DFT results

Q: What does r2SCAN+rVV10 with HSE06 band edges give for NiAl(110) on NaF(110) (rock salt structure)?
A: The n-type Schottky barrier height is 2.54 eV.

Q: What does r2SCAN+rVV10 give for a film of ScAlN2(010) on nickel monosilicide (001) (remark: this method missed its lab check)?
A: The bulk static dielectric constant of the film material along the film normal is 9.84 and the surface-normal component of the film material's bulk electronic dielectric tensor is 5.24.